## InPd3 [Pm-3m, #221]
WC results
density of states within about 0.2 eV of the Fermi level: 0.778 states/eV per atom
mean Fermi velocity: 3.654 10⁵ m/s

## Mo4Se5Te3 [P3m1, #156], S incorporated on the Se sublattice (site 2 of 5), 1 out of 15
PBE0@PBE results
theoretical widest gap near the Fermi level: 1.434 eV
theoretical gap between filled and empty levels: 1.434 eV